Calculated properties

the gas-phase dissociation GaCl2(NEt2)⁻ → GaCl(NEt2) + Cl⁻ by ωB97M-V//ωB97X-D3(BJ) (remark: not checked against measurements) => dissociation energy D_0 1.95 eV